First-principles data

Within r2SCAN on HSE06 geometries, the beryllium-calcium pair (Be(Al)–Ca(Al)) in AlN (charge -1, spin 1/2, about C1 symmetry, nucleus: Al with 4 N at 1.85 to 1.92 Å, 1.92 Å from the atom with the most spin) is found to have a quadrupole coupling constant CQ(²⁷Al) of 5.40 MHz and a Voronoi spin population of the atom of 0.000 electrons.
C on Al's site next to Ge on Al's site in α-Al2O3 in R-3c (charge +1, spin 1/2, about C3 symmetry, nucleus: Al with 6 O at 1.79 to 2.16 Å, 3.14 Å from the atom with the most spin, mean of 3 alike) was studied in HSE06, where its quadrupole coupling constant CQ(²⁷Al) equals 6.84 MHz, its η equals 0.55, its Voronoi spin population of the atom equals 0.007 electrons, its l = 0 projected spin population in the atom's PAW sphere equals 0.002 electrons, its site-projected net spin of p character (PAW sphere) equals 0.002 electrons and its integrated d spin density inside the atomic PAW sphere equals 0.001 electrons.